Calculated properties

CdPbSSe (R3m) | PET-OMat-S (machine-learned potential) (remark: without LO-TO splitting) | ω_max(Γ) 228 cm^-1
Al2 In1 Zr1 (P4/mmm, no. 123) | HSE06 (remark: without LO-TO splitting) | ω_max(Γ) 293 cm^-1
NbV4Co (F-43m) | r²SCAN (remark: doubtful; without LO-TO splitting) | ω_max(Γ) 410 cm^-1
K1 Ni2 Te2 (I4/mmm, no. 139) | LDA (remark: without LO-TO splitting) | ω_max(Γ) 227 cm^-1
S1 Se1 Sn3 Te1 (Cm, no. 8) | PBEsol (remark: without LO-TO splitting) | ω_max(Γ) 191 cm^-1
C10H10Br4 (P2_1/c, no. 14) | rVV10 (remark: without LO-TO splitting) | ω_max(Γ) 3107 cm^-1
Pt1 Ti7 (Fm-3m, no. 225) | GFN1-xTB (tight binding) (remark: without LO-TO splitting) | ω_max(Γ) 325 cm^-1
Au6 In1 Sb1 (I4/mmm, no. 139) | PBEsol (remark: without LO-TO splitting) | ω_max(Γ) 158 cm^-1